Computed values

formula, case, functional, remark, reaction energy (each species adsorbed separately) [eV]
reaction CCHC* → CHC* + C* on Ru(0001) precovered with 3.9 CN per nm², surface cell area 1.02 nm², RPBE//rev-vdW-DF2, "not checked against measurements; the layer rearranges into a higher form than its reference, and a lower one may exist", 0.39
reaction PhEt* → cyclo[C(CHCH3)CHCHCHCHCH]* + H* on Mo(111), PhEt: ethylbenzene, r2SCAN+rVV10//rev-vdW-DF2, not checked against measurements, -0.59